crystal  space group  theory  remark  bulk modulus [GPa]
Mg2ZrTiO6  C2/m  PBEsol  -  191
rhombohedral CoNbO3  R-3  PBEsol  not the ground state  166
trigonal SrFeIrSe6  P312  HSE06  doubtful  63
rhombohedral RbK2Cu3P2  R-3m  PBEsol  -  30
orthorhombic Ba2Au3Si  Pmm2  PBEsol  -  56
RbHgF  P4/nmm  PET-MAD-S 1.6 (machine-learned potential)  -  21
rhombohedral Sc2Pd3Sn2  R3m  PET-OMAD-S (machine-learned potential)  -  111
AuAsSe4  P-1  rVV10  -  20
tetragonal V6RuMo  P4/mmm  PET-OMAD-S (machine-learned potential)  -  206
cubic LiAg3TiSe4  P-43m  PBEsol  -  35
ZrTi3Si4  Pm  SevenNet-l3i5 (machine-learned potential)  -  147
TaNbMoRh  F-43m  MACE-MPA-0 (machine-learned potential)  -  269
orthorhombic Mn4ZnGa3Ge4  Amm2  MACE-MPA-0 (machine-learned potential)  -  89
RhPd3Zn4  P4/mmm  PET-OMat-S (machine-learned potential)  -  146
Cr3Si-type Nb3Rh  -  r2SCAN  -  215
triclinic ordered Mg0.5Zn0.5SnP1.5Sb0.5  P1  PBEsol  -  58
HfTa3C2As2  P3m1  PBEsol  -  224
CdZn4Te4S  I-4  PET-MAD-S 1.6 (machine-learned potential)  -  49
trigonal ordered Mg0.5Zn0.5RuGa  P-3m1  HSE06  -  148
Pt2Cu3  C2/m  EAM (force field)  -  173
monoclinic Ba4Y3LuO10  Cm  MACE-MPA-0 (machine-learned potential)  -  87
trigonal BaAg2S2  P-3m1  PBEsol  -  62
IrPdSi  F-43m  LDA  -  244
NiAl4  I4/mmm  PBEsol  -  103